IrNiGe (P4/nmm)
functional: DFT (PBEsol)
bulk modulus B0: 236 GPa

Hg2Zn3S2Te3 (R3m, No. 160)
functional: PET-OMAD-S (machine-learned potential)
bulk modulus B0: 51 GPa

ZrAu4 (I4/m, No. 87)
functional: DFT (PBEsol)
bulk modulus B0: 172 GPa

Ta4CN3 (Pmm2)
functional: DFT (PBEsol)
bulk modulus B0: 346 GPa

Y4Te3 (R-3m, No. 166)
functional: DFT (PBEsol)
bulk modulus B0: 60 GPa

PtTiTe3S (P3m1)
functional: r2SCAN+D3(BJ)
bulk modulus B0: 37 GPa

GaAl4P2N3 (C2)
functional: SevenNet-l3i5 (machine-learned potential)
bulk modulus B0: 104 GPa

Ti2NiAl3 (P3m1)
functional: PET-OMat-S (machine-learned potential)
bulk modulus B0: 99 GPa

Sn6S2Se3Te (P2/m)
functional: MACE-MPA-0 (machine-learned potential)
bulk modulus B0: 48 GPa

I3BrCl4 (Pm, No. 6)
functional: PET-OMat-S+D3(BJ) (machine-learned potential)
bulk modulus B0: 9 GPa

Ni2CuIn4 (I4/mmm, No. 139)
functional: SevenNet-l3i5 (machine-learned potential)
bulk modulus B0: 88 GPa

LiZnSbO4 (I-4)
functional: PET-OMAD-S+D3(BJ) (machine-learned potential)
bulk modulus B0: 48 GPa

SnZrSe4 (I-4, No. 82)
functional: DFT (PBEsol)
bulk modulus B0: 13 GPa

CaZrN2 (R-3m, No. 166)
functional: PET-OMAD-S (machine-learned potential)
bulk modulus B0: 164 GPa

Hg4MgSeTe4 (R3m, No. 160)
functional: PET-OMAD-S (machine-learned potential)
bulk modulus B0: 42 GPa

MgB2GeO6 (R-3, No. 148)
functional: PET-OMAD-S (machine-learned potential)
bulk modulus B0: 157 GPa